Simulation summary

NbSi8Ti2V [No. 21] was studied in PBEsol (remark: doubtful: it includes the strain energy of another functional's geometry), where its E_form equals -0.64 eV atom⁻¹.
Within SevenNet-0 (machine-learned potential), a sheet of Ge6TeS5 is found to have an E_form of -0.19 eV atom⁻¹.
When Co2Si (Pnma) is measured, the formation enthalpy is -27.6 kcal/mol, or -0.399 eV/atom (Co2Si type, orthorhombic). Within r2SCAN, Co2Si [No. 62] (remark: doubtful: it includes the strain energy of another functional's geometry) is found to have an E_form of -0.33 eV atom⁻¹.
Na12Zn2SeS7 [P3m1] was studied in PET-OMat-S (machine-learned potential), where its E_form equals -1.05 eV atom⁻¹.
Within revPBE, Ag3Pt [Pm-3m] is found to have an E_form of 0.01 eV atom⁻¹.
Al6As4SbP [Cm] was studied in PBE+D3(BJ) (remark: doubtful: it includes the strain energy of another functional's geometry), where its E_form equals -0.36 eV atom⁻¹.
Experiment gives Al2O5Si (Pnma) a formation enthalpy of -2587.8 kJ/mol (sillimanite, 298 K). sillimanite (Al2O5Si) [No. 62] was studied in PBEsol (remark: doubtful: it includes the strain energy of another functional's geometry), where its E_form equals -3.01 eV atom⁻¹.
Ti2SnO6 [C222] was studied in r2SCAN, where its E_form equals -2.61 eV atom⁻¹.
Within PBEsol, Co3RuSi8 [No. 221] (remark: doubtful: it includes the strain energy of another functional's geometry) is found to have an E_form of -0.50 eV atom⁻¹.
STaTe [No. 119] was studied in vdW-DF2 (remark: doubtful: it includes the strain energy of another functional's geometry), where its E_form equals -0.58 eV atom⁻¹.
GeNiTi [No. 62] was studied in LDA, where its E_form equals -0.73 eV atom⁻¹.
Within PBE+D3(BJ), BiBr6Sb [No. 146] is found to have an E_form of -0.90 eV atom⁻¹.
NbSTe [R3m] was studied in PBE+D3(BJ), where its E_form equals -0.80 eV atom⁻¹.
Within rVV10, Ge7Si [No. 146] (remark: doubtful: it includes the strain energy of another functional's geometry) is found to have an E_form of 0.16 eV atom⁻¹.
Within PBEsol, Cs4Pb4BrCl11 [Pm] is found to have an E_form of -1.55 eV atom⁻¹.
FeB-type YNi [Pnma] was studied in MACE-MPA-0 (machine-learned potential), where its E_form equals -0.43 eV atom⁻¹.
Within r2SCAN, As2MoP2W [No. 8] is found to have an E_form of -0.29 eV atom⁻¹.
Within PBE+D3(BJ), AsBGaSb [No. 160] (remark: doubtful: it includes the strain energy of another functional's geometry) is found to have an E_form of 0.08 eV atom⁻¹.
A sheet of In2TeSe was studied in LDA (remark: doubtful: it includes the strain energy of another functional's geometry), where its E_form equals -0.31 eV atom⁻¹.
TiVSiGe [Pmm2] was studied in MACE-MPA-0 (machine-learned potential), where its E_form equals -0.30 eV atom⁻¹.
Within MACE-MPA-0 (machine-learned potential), CdSnGe2O7 [C2] is found to have an E_form of -1.72 eV atom⁻¹.
Within r2SCAN, BaBiGaO2Sr5 [No. 123] is found to have an E_form of -1.57 eV atom⁻¹.
AlGaIn2Sb4 [No. 8] was studied in PBE, where its E_form equals -0.12 eV atom⁻¹.
Within MACE-MPA-0 (machine-learned potential), YTaMo4 [F-43m] is found to have an E_form of 0.08 eV atom⁻¹.